Computed values

When a pair of substitutional W and P atoms on the Cu sublattice of cubic Cu [Fm-3m] (supercell of 108 sites, pair distance 4.45 Å, ideal sites 4.37 Å apart, 2 shared host neighbours) is calculated with DFT (r2SCAN), the d_min(P-Cu) is 2.50 Å and the distance of the phosphorus atom from its nominal lattice position is 0.06 Å.